Computed values

a-Ga-Zn-O (cation ratio Ga:Zn = 2:1), O atom (bonded to 2 Ga and 2 Zn; 2.87 Å from the defect) at an O vacancy (charge +2; the missing O was bonded to 3 Ga; nearest metals Ga at 2.3 Å, Ga at 2.4 Å, Ga at 2.7 Å, Zn at 2.9 Å and Ga at 3.1 Å) by LAK on r2SCAN geometries (remark: such values missed their lab check; a learned potential made the glass; includes a lasting rearrangement of the glass) => ¹⁷O quadrupolar coupling constant C_Q 2.55 MHz
Ga2O3 in the amorphous phase, O atom (bonded to 3 Ga; 2.92 Å from the defect) at an O vacancy (charge +2; the missing O was bonded to 3 Ga; nearest metals Ga at 1.6 Å, Ga at 2.0 Å, Ga at 2.1 Å, Ga at 3.6 Å and Ga at 3.6 Å) by LAK on r2SCAN geometries (remark: such values missed their lab check; a learned potential made the glass; includes a lasting rearrangement of the glass) => ¹⁷O quadrupolar coupling constant C_Q 5.63 MHz